Calculated properties

compound  system  theory  remark  ΔE_B(Zn 2p) with respect to the pristine-film Zn average [eV]
amorphous In-Ga-Zn oxide (In:Ga:Zn = 1:3:2)  Zn atom (neighbours O at 1.90, 1.90 and 1.96 Å; nearest metal Zn at 2.74 Å; 2.41 Å from the defect) at an O vacancy (charge +2; the missing O was bonded to 1 In, 1 Ga and 1 Zn; nearest metals Zn at 2.4 Å, In at 2.9 Å, Ga at 3.2 Å, Ga at 3.3 Å and Ga at 3.4 Å)  r2SCAN ΔSCF  not checked against measurements; a learned potential made the glass; without the cell's charged background, about 0.2 eV higher per unit of positive charge  0.93